DFT results

- monocation [In(H3SiO4)2(H2O)4]⁺ in water solution, octahedral, singlet, ligand bound by 2 O, protonated at O ×6; ligand, in any protonation state: silicate: ωB97M-V/SMD//B3LYP-D4 with no outer waters lowest Wiberg bond order from In to the ligand's O 0.48, highest Wiberg bond order from In to the ligand's O 0.49, lowest Wiberg bond order from In to water 0.26, highest Wiberg bond order from In to water 0.29